Computed values

Compound & Symmetry & Theory & Remark & Result \\
\hline
Sr2CuO2Br2 & I4/mmm, no. 139 & r²SCAN+D4, with HSE06's ε∞ & - & static dielectric constant κ 8.5 \\
zinc selenite & Pbca, no. 61 & r²SCAN+rVV10 & - & calculated smallest valence-to-conduction band separation at the same k-point 4.66 eV \\
LaNiO2 & P4/mmm, no. 123 & PBE & in its own antiferromagnetic order & magnetization M 0.00 μB per atom \\
Rh2TiSn & I4/mmm, no. 139 & BEEF-vdW & - & mean atomic volume 16.0 A^3/atom \\